crystal	symmetry	system	method	remark	result
amorphous SnO2 network	-	one He atom, static geometry at the minimum-energy site of one simulation cell, centre 2.34 Å from the closest atom of the guest-free glass, closest contact He···O = 2.39 Å	r2SCAN+rVV10	a learned potential made the glass	atoms-in-molecules (AIM) charge on helium -0.03 e; largest shift in position of a host atom 0.05 Å; glass-network distortion energy ΔE_dist 0.02 eV
added helium atom in amorphous Ru50Ta50	-	in one cell, at the most stable site, with nearby atoms Ta 1.96, Ru 2.42, Ru 2.56 Å away	DFT-r2SCAN	a learned potential made the glass	He net atomic charge (Bader partitioning) -0.11 e; est. partial vol. of He 11.3 Å^3; Δr_max over all host atoms (found for Ru) 1.31 Å
BSG oxide with a 4:15 B-to-Si atomic ratio (simulation cell Si30B8O72)	-	one He atom, at one cell's bottleneck, in a ring of 8 Si, 2 B and 10 O atoms, centred 2.48 Å from the nearest atom of the undisturbed glass, closest contact He to O 2.55 Å, at the transition state	r2SCAN+rVV10	the glass is a bond-switching model	atoms-in-molecules (AIM) charge on helium -0.01 e; largest shift in position of a host atom 0.08 Å; glass-network distortion energy ΔE_dist 0.01 eV
amorphous TiSi2O6	-	one He atom, at one cell's lowest site, centred 2.87 Å from the nearest atom of the undisturbed glass, closest contact He to O 3.11 Å, at rest	r2SCAN+rVV10	a learned potential made the glass; bonds of the glass change; counted from a lower form of the glass	atoms-in-molecules (AIM) charge on helium -0.01 e; largest shift in position of a host atom 0.57 Å; glass-network distortion energy ΔE_dist 0.00 eV
cubic tungsten	Pm-3n	helium interstitial defect, alternative low-energy site, He coordinated by 4 W, 1.61 Å from the nearest ideal W position	DFT-r2SCAN	-	partial charge on helium from Bader analysis -0.20 e; QTAIM atomic basin volume of He 3.4 Å^3
added helium atom in amorphous WSi2	-	in one cell, at the most stable site, with nearby atoms Si 2.55, Si 2.64, Si 2.68, Si 2.69, Si 2.71, Si 2.73, Si 2.75, W 2.96, W 3.39, W 3.41, W 3.44, W 3.45, W 3.55, W 3.61, W 3.76 Å away	DFT-r2SCAN	a most stable site has a host atom moved to another place, and a lower one may have been missed; a learned potential made the glass	He net atomic charge (Bader partitioning) -0.07 e; est. partial vol. of He 5.6 Å^3; Δr_max over all host atoms (found for Si) 3.00 Å
added helium atom in amorphous Ti42Si8N50	-	in one cell, at the highest saddle of the easiest endless path, with nearby atoms Ti 1.96, N 2.17, N 2.25 Å away	DFT-r2SCAN	a learned potential made the glass	He net atomic charge (Bader partitioning) -0.07 e; est. partial vol. of He 4.2 Å^3; Δr_max over all host atoms (found for Ti) 0.69 Å
amorphous GeSe network	-	one He atom, at the saddle point of the hop through one cell's limiting aperture, centered 1.94 Å from the closest atom of the undeformed glass, nearest contact He–Ge 2.47 Å	r2SCAN+rVV10	a learned potential made the glass	atoms-in-molecules (AIM) charge on helium -0.05 e; largest shift in position of a host atom 0.61 Å; glass-network distortion energy ΔE_dist 0.24 eV